DFT results

## gas-phase reaction AlMe2(acac) → AlMe2 + acac, acac: acetylacetonato
PBE0-D3(BJ) results
remark: not checked against measurements
bond dissociation enthalpy at 298 K: 557.8 kJ/mol
reaction entropy at 298 K and 1 bar: 213 J/(mol K)

## amorphous Si2N2O, one triplet O2 molecule, at one cell's bottleneck, centred 1.54 Å from the nearest atom of the undisturbed glass, closest contact O to N 2.22 Å
PBE0-D3(BJ) on r²SCAN+rVV10 geometries results
remark: not checked against measurements; a learned potential made the glass; the search can miss sites where the gas takes an electron or reacts; for the intact gas, which may also react with the glass; the gas reacts beyond the saddle
barrier to permeation (highest point of the easiest path through the glass, relative to the free gas): 3.73 eV
barrier to diffusion (highest point of the easiest path through the glass, relative to the lowest site): 3.23 eV